formula & symmetry & theory & result \\
\hline
PtRuCr4 & F-43m & r²SCAN & formation energy 0.12 eV atom⁻¹ \\
TlF3 & Pnma & HSE06 & theoretical energy gap 3.31 eV \\
BiCO3 & R-3m & r2SCAN + spin-orbit coupling & energy separation of the spin-split valence bands 0.00 meV; valence-band spin-splitting constant 0.00 eV Å; conduction-band spin splitting Δc 0.00 meV; linear spin-splitting coefficient of the conduction band 0.00 eV Å \\
CuCs4Sb2Cl12 & C2/m & r2SCAN+U+rVV10 & formation energy -1.60 eV atom⁻¹ \\
Ba3In2O5Te & P4/mmm & r2SCAN shifted to the HSE06 gap & theoretical absorption edge offset above Eg 1.30 eV; threshold energy for direct absorption of 10 per micrometer 3.56 eV; α at 589 nm (direct transitions only) 1.7 per μm; η_max of an ideal 0.5 μm thick solar cell (direct transitions only) 8.5 % \\
Cr2Mo2V5 & P-1 & r²SCAN & smallest chromium–chromium separation d_min 2.47 Å; NN V–Cr separation 2.52 Å; smallest vanadium–vanadium separation d_min 2.52 Å; NN V–Mo separation 2.55 Å \\
AgY2 & Pnma & r²SCAN & NN Y–Ag separation 2.90 Å \\
TiNb7 & I4/mmm & r²SCAN & hyperbolic window width 0.00 eV; ⟨ε2^inter⟩ (800–2500 nm) 30 \\
ULa3Cs3S8 & R-3m & r2SCAN+rVV10 & mean atoms-in-molecules (AIM) basin volume for Cs 38.1 Å3; mean atoms-in-molecules (AIM) basin volume for La 21.7 Å3; mean atoms-in-molecules (AIM) basin volume for U 20.0 Å3; mean atoms-in-molecules (AIM) basin volume for S 35.0 Å3 \\
ScLi2O2F & Pmmn & r²SCAN & electron effective mass m* 2.20 m₀ \\
Al13Au9Ba4 & P-6m2 & r²SCAN & NN Au–Al separation 2.57 Å; NN Ba–Au separation 3.33 Å \\
Ba11P10 & I4/mmm & r2SCAN+rVV10 & theoretical energy gap 0.00 eV \\